Simulation summary

V_O with 2 added H near the a-HfO2/a-InGaZn4O7 interface, distance from interface 1 into the amorphous InGaZn4O7: 1.8 Å
functional: HSE06
remark: one site in one model; a lower structure may be missing; the passivant doesn't stay bonded at the defect; not checked against measurements
EB (bound if positive) relative to 2 separate interstitial H atoms at 5.8 Å in a-InGaZn4O7, for EF = E_VBM(a-InGaZn4O7): 0.84 eV
Eb (positive = bound) vs. 2 isolated interstitial H atoms 5.8 Å into a-InGaZn4O7, EF at the CBM of a-InGaZn4O7: 0.84 eV